## Bi2Sb2Se3TeS2 (Cm)
PBE+D3(BJ) results
formation energy referenced to the Cm phases of Bi₂Sb₂Se₃Te₃ and Bi₂Sb₂Se₃S₃: -15.49 meV per atom